r²SCAN run on MgZr₃C (Pm3̄m) finished: bulk modulus = 125 GPa